First-principles data

crystal  symmetry  method  mean electron effective mass [m_e]
sodium lithium indium chloride (Na2LiInCl6)  R3, no. 146  TASK  2.22